Calculated properties

tetragonal WNi intermetallic (P4/mmm), under biaxial strain of -3.6% in the (001) plane; DFT-PBE; volume per atom 13.1 Å^3/atom
orthorhombic tungsten titanium vanadium oxide W₂TiVO₈ (Immm), under biaxial strain of +1.2% in the (001) plane; DFT-HSE06 (remark: not the ground state); theoretical energy band gap 0.00 eV
trigonal indium scandium nitride InScN₂ (P3m1); DFT-PBEsol; harmonic average of the effective mass of holes over crystal directions 0.403 m_e
rhombohedral AgCu₂Al intermetallic (R3̄m), at 16 GPa; DFT-PBE; electronic DOS in a window of about ±0.2 eV centered on the Fermi energy 0.260 states/eV per atom
trigonal Si₇C (P3m1), under uniaxial strain of -0.8% in the [112̄0] direction; Tersoff (force field); volume per atom 17.4 Å^3/atom
monoclinic indium gallium phosphide In₂GaP₃ (Cm), under biaxial strain of -1.5% in the (001) plane; PBE0@PBE; theoretical energy band gap 2.38 eV
high-temperature clinoenstatite (MgSiO3) (C2/c), +3% biaxial strain in the (001) plane; DFT-r2SCAN; a-axis length 10.37 angstrom; b 8.962 angstrom; c-axis lattice parameter 5.274 angstrom; mass density 2.982 g/cm^3; nearest-neighbor distance averaged over all atoms 1.702 angstrom; shortest Mg–neighbor distance in the first coordination shell 2.004 angstrom [expt.: unstrained MgSiO3 (phase not stated): density = 3.18 g/cm³]
orthorhombic Cd₃HgSe₂Te₂ (Pmm2); DFT (LDA); longest Te bond length in the first coordination shell 2.771 angstrom
hexagonal strontium titanium oxide SrTiO₃ (P6₃/mmc), under uniaxial strain of +1% in the [11̄00] direction; DFT-HSE06; theoretical energy band gap 3.34 eV [expt.: unstrained SrTiO3 (Pm-3m): band gap = 3.2 eV (bulk)]
BiSbSe3, sheet; DFT-PBE; electron affinity χ 5.06 eV
tetragonal B₃P₂As (I4̄m2); r2SCAN+D3(BJ); volume per atom 12.2 Å^3/atom
orthorhombic niobium tungsten oxide NbWO₅ (Pmc2₁); PET-OMAD-S (machine-learned potential); bulk modulus K 26 GPa